Calculated properties

formula; functional; remark; nearest-neighbor Ru distance at the lowest-energy site [angstrom]; vertical distance above the outermost atom of the clean surface, at the minimum-energy site [angstrom]; net atomic charge from Bader analysis at the most stable site [e]; magnitude of the adatom's Hirshfeld magnetic moment (spin only) at the lowest-energy site [Bohr magnetons]
single Mo adatom on Ru-substituted Ta(110) (Ru in 1/4 of the top layer); r2SCAN+rVV10; "a lower site may have been missed; the added element's arrangement is assumed"; 2.38; 1.31; -0.38; 0.00